1. (101̄4)-oriented CuTiS₂ surface (R3m): learned potential, on a structure that it relaxed and DFT didn't CH₃ adsorption energy from a machine learning potential (structure relaxed with that potential, not DFT) 0.83 eV, adsorption energy difference (H minus CH₃) from a machine-learning interatomic potential at its own optimized geometry without DFT reoptimization -0.61 eV